DFT results

Compound, System, Theory, Remark, Result
CHCCHCCO(ads) → CHCCHC(ads) + CO(ads) on Rh(100), -, rev-vdW-DF2, this method missed its lab check, activation barrier relative to the adsorbed reactant 0.52 eV; transition-state energy referenced to the vapour-phase reactant -5.35 eV
MoOF₄* dissociation to MoOF₃* + F* on C₂H₅/Mo(110) with 3.6 C₂H₅ species/nm², in-plane cell area 1.12 nm², rev-vdW-DF2, "this method missed its lab check on clean surfaces' barriers; the layer rearranges into a higher form than its reference, and a lower one may exist; it may split as it lands; the barrier may be too high, as the path starts above the reactants' lowest state", activation barrier relative to the adsorbed reactant 0.60 eV
the reaction cyclo[C(CH2CO)CHCHCHCH]* → cyclo[C(CH2C)CHCHCHCH]* + O* on Ir(100), -, rev-vdW-DF2, this method missed its lab check, activation barrier relative to the adsorbed reactant 0.86 eV
the reaction CH3CH(CH3)OH* → CH3CH(CH2)OH* + H* on Ru(0001) precovered with 9.8 CO per nm², 1.02 nm² cell, RPBE//rev-vdW-DF2, "the reactant is unbound in this method, so this means little", activation barrier relative to the adsorbed reactant 1.43 eV